DFT results

1. I₆KRb₅ (space group C2/m, monoclinic): r2SCAN+rVV10 Rb 4p orbital occupancy per atom 6.0, DOS-weighted average of E − E_VBM over occupied Rb 4p states -9.37 eV, K 3p orbital occupancy per atom 6.0, DOS-weighted average of E − E_VBM over occupied K 3p states -12.28 eV, I 5p orbital occupancy per atom 5.8, DOS-weighted average of E − E_VBM over occupied I 5p states -0.47 eV
2. Cu2MgGeTe4 (space group I-42m): r2SCAN+rVV10 Cu 3d orbital occupancy per atom 9.8, DOS-weighted average of E − E_VBM over occupied Cu 3d states -2.35 eV, Ge 4s orbital occupancy per atom 1.5, DOS-weighted average of E − E_VBM over occupied Ge 4s states -9.67 eV, Ge 4p orbital occupancy per atom 2.4, Te 5s orbital occupancy per atom 1.8
3. CeLaO₂Os₂P₂ (space group P4mm, tetragonal): r²SCAN O 2p orbital occupancy per atom 4.7, barycentre of the filled part of the O 2p band referenced to the Fermi energy -4.33 eV
4. AsBaGaRh₂ (space group I4mm, tetragonal): r²SCAN Ba 5p orbital occupancy per atom 6.0, barycentre of the filled part of the Ba 5p band referenced to the Fermi energy -13.86 eV, Rh 4d orbital occupancy per atom 8.4, barycentre of the filled part of the Rh 4d band referenced to the Fermi energy -2.80 eV, Ga 4s orbital occupancy per atom 1.4, barycentre of the filled part of the Ga 4s band referenced to the Fermi energy -6.44 eV
5. As₄La₂Pd₃Zn (space group P4̄m2, tetragonal): r²SCAN La 5d orbital occupancy per atom 2.1, barycentre of the filled part of the La 5d band referenced to the Fermi energy -3.10 eV, La 4f orbital occupancy per atom 0.2, barycentre of the filled part of the La 4f band referenced to the Fermi energy -1.90 eV, Pd 4d orbital occupancy per atom 9.2, barycentre of the filled part of the Pd 4d band referenced to the Fermi energy -3.76 eV
6. C12H11Cl2N5O2 (space group P-1): r2SCAN+rVV10 C 2p orbital occupancy per atom 2.6, DOS-weighted average of E − E_VBM over occupied C 2p states -5.21 eV, H 1s orbital occupancy per atom 0.7, DOS-weighted average of E − E_VBM over occupied H 1s states -5.83 eV, O 2p orbital occupancy per atom 4.4, DOS-weighted average of E − E_VBM over occupied O 2p states -3.98 eV
7. MnPtRhZn (space group F4̄3m, cubic): r²SCAN Zn 3d orbital occupancy per atom 10, barycentre of the filled part of the Zn 3d band referenced to the Fermi energy -7.09 eV
8. Ga₃Pd₂RhSc₃ (space group P6̄2m, hexagonal): r²SCAN Ga 4s orbital occupancy per atom 1.2, barycentre of the filled part of the Ga 4s band referenced to the Fermi energy -6.62 eV, Ga 4p orbital occupancy per atom 2.4, barycentre of the filled part of the Ga 4p band referenced to the Fermi energy -2.66 eV
9. Cl₆KNbRb (space group P3̄1c, trigonal): r2SCAN+rVV10 Rb 4p orbital occupancy per atom 6.0, DOS-weighted average of E − E_VBM over occupied Rb 4p states -10.91 eV, K 3p orbital occupancy per atom 6.0, DOS-weighted average of E − E_VBM over occupied K 3p states -13.63 eV, Nb 4d orbital occupancy per atom 3.5, Cl 3p orbital occupancy per atom 5.5
10. La₄O₇Se₃Si₂ (space group I4₁/amd, tetragonal): r²SCAN La 5d orbital occupancy per atom 1.4, DOS-weighted average of E − E_VBM over occupied La 5d states -3.43 eV, La 4f orbital occupancy per atom 0.2, DOS-weighted average of E − E_VBM over occupied La 4f states -2.35 eV, Si 3p orbital occupancy per atom 0.9, DOS-weighted average of E − E_VBM over occupied Si 3p states -5.97 eV
11. AuCsSe₃ (space group C2/c, monoclinic): r2SCAN+rVV10 Cs 5p orbital occupancy per atom 6.0, DOS-weighted average of E − E_VBM over occupied Cs 5p states -8.29 eV, Au 5d orbital occupancy per atom 9.6, DOS-weighted average of E − E_VBM over occupied Au 5d states -3.37 eV, Se 4p orbital occupancy per atom 4.4, DOS-weighted average of E − E_VBM over occupied Se 4p states -2.77 eV
12. Fe₆IrRh (space group P4/mmm, tetragonal): r²SCAN Fe 3d orbital occupancy per atom 6.7, barycentre of the filled part of the Fe 3d band referenced to the Fermi energy -2.76 eV, Rh 4d orbital occupancy per atom 8.4, barycentre of the filled part of the Rh 4d band referenced to the Fermi energy -3.20 eV, Ir 5d orbital occupancy per atom 8.1, barycentre of the filled part of the Ir 5d band referenced to the Fermi energy -3.37 eV